Simulation summary

| Compound | Symmetry | Theory | Remark | Magnetic moment [μB per atom] |
|---|---|---|---|---|
| Mg₇Hf(BO₃)₆ | R-3, rhombohedral | r²SCAN | - | 0.0 |
| Pt2V8O15 | C2/c | r²SCAN | - | 0.6 |
| Cu₆Ga₅ | Cm, monoclinic | r²SCAN | - | 0.0 |
| YNi4B | P6/mmm | r²SCAN | - | 0.0 |
| Fe5SiO8 | R3m | r2SCAN+U | - | 0.9 |
| FeRh₅Al₆ | P-3m1, trigonal | r²SCAN | - | 0.0 |
| Nd₃Bi₇ | Immm, orthorhombic | r2SCAN+rVV10 | 4f moments left out | 0.0 |
| stannite Cu₂BeSnS₄ | - | r²SCAN | - | 0.0 |
| thortveitite-type Sc2Ge2O7 | C2/m | r²SCAN | - | 0.0 |
| MgAu2SnS4 | P-4 | r²SCAN | - | 0.0 |
| Y₃Zr₂N₄ | C2/m, monoclinic | r²SCAN | - | 0.0 |
| Cu₂HgGeTe₂Se₂ | C2, monoclinic | r2SCAN+rVV10 | - | 0.0 |